At the r2SCAN on HSE06 geometries level, a vacancy–Ga defect pair (VMg–GaMg) in B1 magnesia (charge 0, spin 1/2, about Cs symmetry, nucleus: O with 6 Mg at 2.08 to 2.14 Å, 2.94 Å from the atom with the most spin, mean of 2 alike) (remark: HSE06, which gave the structure, may spread the hole too far; in a test radical the isotropic part was over 25% off the all-electron value) shows a ¹⁷O hyperfine coupling (Axx + Ayy + Azz)/3 of -3.60 MHz and an electron–nuclear dipolar coupling constant T for ¹⁷O (A∥ = A_iso + 2T) of -5.60 MHz.